DFT results

According to r²SCAN+rVV10, the reaction O-Hf(NEt2)3* → O-HfH(NEt2)2* + EtN=CHMe (β-hydride elimination; following O-H* + Hf(NEt2)4 → O-Hf(NEt2)3* + HNEt2; the grafted Hf is bonded to one O and one OH of the surface) on α-cristobalite SiO$_{2}$(101) with single silanols (one OH per surface Si) at 4.9 per nm² (1.63 nm² cell) (remark: not checked against measurements; other bonds change too) has an E$_{a}$,rev (from adsorbed products) of 0.15 eV. According to HSE06-D3(BJ)//r²SCAN+rVV10 with a CCSD(T) cluster correction, the etch step (*N)2(*NH)Ge(NH2) + HF(g) → (*N)2(*NH)GeF + NH3(g) (HF replacing NH2; Ge in place of the reacting Si atom) on β-Si$_{3}$N$_{4}$(0001) surface with 6.0 NH$_{2}$ groups and 6.0 NH groups per nm² (1.50 nm² cell) (remark: r2SCAN+rVV10 missed its lab check on barriers; a higher saddle may lie on the way; the saddle covers only a later part of the step; the saddle covers only part of the step) has an E$_{a}$,rev (from adsorbed products) of 1.29 eV. According to RPBE, a Si dangling bond (backed by two O and one Si) near the interface of SiO2 on Si(111) (1.4 Å into the amorphous SiO2 from interface 1, total charge 0, reaction: Si• + NH3 → Si-NH2 + H) (remark: one path at one site in one model; the released atom ends up bonded, not free; an end point may not be fully relaxed; more than one step, with one saddle converged; the path dips below its end; not checked against measurements) has a reverse barrier of 0.75 eV. At the HSE06-D3(BJ)//r²SCAN+rVV10 level, the reaction O-H* + Hf(NMe2)4 → O-Hf(NMe2)3* + HNMe2 (first ligand exchange) on 4H-SiC(0001), with one OH on each top Si atom (0.98 nm² cell) (remark: r2SCAN+rVV10 missed its lab check on barriers; a barrierless path may exist; a lower path may exist; on the hexagonally stacked one of this polytype's two terraces; other bonds change too) shows an E$_{a}$,rev (from adsorbed products) of 1.21 eV.